First-principles data

cubic MoBaO3 | HSE06 | atomic volume: 12.9 A^3/atom
Cs6H2ClF3 (Cm) | PBEsol | Debye temperature from elastic constants: 150.4 K
ScCo2 (Fd-3m) | MACE-MPA-0 (machine-learned potential) | minimum optical phonon frequency ω_min at the Γ point (imaginary modes negative): 130.8 1/cm
monoclinic Mo3Ti4 (Cm) | EAM (force field) | arithmetic mean of the Voigt and Reuss shear moduli: 69.53 GPa | VRH-averaged elastic modulus E: 181.7 GPa | VRH Poisson's ratio: 0.306 | polycrystalline P-wave velocity: 6.037 km/s | speed of sound (shear waves, polycrystal): 3.190 km/s | Debye temperature from elastic constants: 415.9 K
Cu5Zn4In (P4/mmm) | r2SCAN | a-axis length: 3.018 Å | cell length c: 14.57 Å | calculated density: 8.683 g/cc | nearest-neighbor distance averaged over all atoms: 2.558 Å | d_min(In–first shell): 2.786 Å | maximum distance from In to its first-shell neighbors: 3.147 Å
wolframite-type zinc tungsten oxide | N12 | calculated E_g^dir: 3.060 eV
triclinic C6H8I4Hg2N2 (P-1) | r2SCAN+D3(BJ) | a-axis length: 4.429 Å | length of lattice vector b: 8.410 Å | cell length c: 10.93 Å | calculated density: 4.334 g/cc | nearest-neighbor distance averaged over all atoms: 1.559 Å | d_min(C–first shell): 1.085 Å
monoclinic Ni3S (C2/m), +3.6% shear strain between [010] and [100] | r2SCAN | calculated bandgap energy: 0.00 eV
TiIrRhIn (I-4m2) | r2SCAN | DOS within ~0.2 eV of E_F: 0.285 states/eV per atom | mean Fermi velocity ⟨v_F⟩: 6.565 10⁵ m/s
orthorhombic Al2NiY (Cmcm) | PBEsol | a-axis length: 4.019 Å | length of lattice vector b: 10.14 Å | cell length c: 6.813 Å | calculated density: 4.821 g/cc | nearest-neighbor distance averaged over all atoms: 2.529 Å
orthorhombic AgCuNi5Ir (Immm) | r2SCAN | magnetic moment: 0.49 Bohr magnetons per atom
tetragonal Ru4MoTi5 (P4/mmm) | PBEsol+DMFT | calculated bandgap energy: 0.00 eV